Computed values

Compound, Symmetry, Case, Functional, Remark, Result
CsBiSSe, R3m, -, LDA, doubtful, harmonic mean of the directional hole effective masses 0.597 m0
AsFeO6Sr2, "I4/m, no. 87", FM state, PBEsol+SOC, doubtful: the gap is so narrow that the bands may be inverted, harmonic mean of the directional hole effective masses 0.930 m0
CsIO3, "R3m, no. 160", under biaxial strain of -0.8% in the (0001) plane, mBJ, -, harmonic mean of the directional hole effective masses 1.095 m0
Al2SnTe, I-42d, -, LAK, -, harmonic mean of the directional hole effective masses 0.312 m0
Ca2O6SnTi, "Fm-3m, no. 225", -, mBJ, -, harmonic mean of the directional hole effective masses 1.429 m0
AsCaNa, "F-43m, no. 216", -, r2SCAN, doubtful, harmonic mean of the directional hole effective masses 2.755 m0
CdPb3SnTe5, "R3m, no. 160", under biaxial strain of -0.8% in the (0001) plane, r2SCAN, -, harmonic mean of the directional hole effective masses 0.194 m0; strain energy 0.912 meV/atom; half-trace of the in-plane stress tensor (compression negative) -0.532 GPa
AlNaS4Si, "I-4, no. 82", -, PBEsol, doubtful, harmonic mean of the directional hole effective masses 1.660 m0
CrO8RbS2, "P-3, no. 147", applied [0001]–[1-100] shear of +3.6%, HSE06, doubtful, harmonic mean of the directional hole effective masses 5.345 m0
Ba2GaNbO6, "P4/mmm, no. 123", uniaxial strain ∥ [100]: -2.4%, r2SCAN+D3(BJ)-ATM, doubtful, harmonic mean of the directional hole effective masses 1.441 m0
Al4Ga4S4SeTe3, "P3m1, no. 156", uniaxial strain ∥ [11-20]: -3%, r2SCAN+D3(BJ), doubtful, harmonic mean of the directional hole effective masses 0.276 m0
CdHgMg2Se4, "P3, no. 143", -, PBEsol, -, harmonic mean of the directional hole effective masses 0.251 m0; energy relative to the P3m1 ordering 0.470 meV/atom